{"compound": "LuCuO3", "space_group": "R-3c", "method": "HSE06", "density of states within about 0.2 eV of the Fermi level [states/eV per atom]": 0.158}
{"compound": "Fe₅Si", "space_group": "P3̄m1, no. 164", "method": "r2SCAN+rVV10", "density of states within about 0.2 eV of the Fermi level [states/eV per atom]": 0.645, "spin polarisation near the Fermi level [%]": -44.64, "largest spin moment on one atom [μB]": 2.651}
{"compound": "Ag2O3", "space_group": "Fdd2", "system": "+2.25% shear strain between [010] and [001]", "method": "HSE06", "calculated band gap [eV]": 1.90}
{"compound": "C₄H₁₂I₄N₂", "space_group": "P1̄, no. 2", "system": "at 8 GPa", "method": "r2SCAN", "longest distance from H to its first shell of neighbours [Å]": 1.089, "change in volume [%]": -27.01}
{"compound": "C₁₆H₄Cl₄N₄", "space_group": "P1̄, no. 2", "system": "-0.5% biaxial strain in the (001) plane", "method": "PBE0", "calculated smallest direct gap [eV]": 2.998}
{"compound": "zircon-type gadolinium vanadate", "system": "+0.75% biaxial strain in the (100) plane", "method": "PBEsol", "mean electron effective mass [electron masses]": 1.04}
{"compound": "aluminum monoxide (AlO)", "space_group": "Imm2, no. 44", "method": "HSE06", "volume [Å³ per atom]": 14.6}
{"compound": "Ti4CN", "space_group": "I-4m2", "method": "MACE-MPA-0 (machine-learned potential)", "volume [Å³ per atom]": 13.1}
{"compound": "FeMn", "space_group": "Pmma, no. 51", "method": "BEEF-vdW", "remark": "doubtful", "formation energy [eV per atom]": 0.07}
{"compound": "Ti₂PdAg", "space_group": "Fm3̄m, no. 225", "method": "AM05", "net magnetic moment [μB per atom]": 0.00}
{"compound": "SmSF", "space_group": "P4/nmm", "method": "PBEsol", "formation energy [eV per atom]": -2.81}
{"compound": "Hf₉Pd₁₁", "space_group": "I4/m, no. 87", "system": "on the lattice of Hf9Ni11", "method": "r2SCAN", "density of states within about 0.4 eV of the Fermi level [states/eV per atom]": 0.631}